Calculated properties

At the PBEsol level, Bi2O2Se in I4/mmm (at 5 GPa) shows a change in cell volume of -4.986 %.

At the r2SCAN+rVV10+SOC level, InTlF2 in Imma shows a theoretical band-gap energy of 1.7 eV.